Calculated properties

r2SCAN with HSE06 band edges gives a vacancy on the Zn sublattice (V_Zn) in Ag2Zn3F8 in C2/m, #12 (Wyckoff site 2a, (x, y, z) = (0, 0, 0), atomic chemical potentials minimizing the defect formation energy) (remark: further charges may be stable) a formation energy with Fermi level at valence band top (charge -1) of 1.25 eV and a formation energy with Fermi level at valence band top (charge -2) of 4.06 eV. HSE06 predicts that Sn on the Se site (Sn_Se) in SnSiSe3 in P21/c, #14 (4e Wyckoff site, (x, y, z) = (0.51, 0.72, 0.81)) (remark: further charges may be stable) has a transition level above valence band (+1/0) of 0.33 eV, a transition level below conduction band (+1/0) of 1.88 eV, a transition level above valence band (0/-1) of 1.26 eV, a transition level below conduction band (0/-1) of 0.95 eV, a transition level above valence band (-1/-2) of 1.28 eV and a transition level below conduction band (-1/-2) of 0.93 eV. r2SCAN+rVV10 with HSE06 band edges gives Cl at the O position (Cl_O) in TiSnO3 in P21/m, #11 (2e Wyckoff site, (x, y, z) = (0.81, 0.25, 0.33)) a zero phonon line (hole capture at charge 0) of 1.99 eV, a relaxation energy (hole capture at charge 0) of 0.62 eV, a mean phonon energy (hole capture at charge 0) of 74 meV, a lower bound on the Huang Rhys factor (hole capture at charge 0) of 8.4, a classical barrier to nonradiative capture (hole capture at charge 0) of 0.76 eV and an emission peak if radiative (hole capture at charge 0) of 1.37 eV. HSE06 gives N at the O position (N_O) in TaVO5 in P21/c, #14 (4e Wyckoff site, (x, y, z) = (0.2, 0.25, 0.37)) a transition level above valence band (+3/+2) of 1.12 eV and a transition level below conduction band (+3/+2) of 2.48 eV. r2SCAN gives CuAu-I-type platinum manganese(1 0 0) (outermost layer Pt, subsurface Mn) a work function of 4.70 eV. r2SCAN+U predicts that Na4CoO4(1 0 1) in P-1, #2 (outermost layer Na, subsurface NaO) has a surface energy of 0.56 J/m². r2SCAN predicts that a random solid solution of In0.5Al3.5C3 in R-3m, #166 has a mixing energy of 48.4 meV/atom, an interaction parameter of 0.774 eV per shared site, a density of 3.68 g/cm³ and a volume above Vegard's law of 0.3 %. r2SCAN+rVV10 predicts that BaB2S4(10-14) in R-3c, #167 (outermost layer S, subsurface Ba) has a surface energy of 0.43 J/m².